## Ni3N [P6322]
DFT (PBEsol) results
remark: doubtful: it includes the strain energy of another functional's geometry
formation energy: -0.1 eV/atom

## monoclinic ordered HfSnSe1.5S2.5 [No. 8]
DFT (PBE) results
remark: doubtful: it includes the strain energy of another functional's geometry
formation energy: -0.9 eV/atom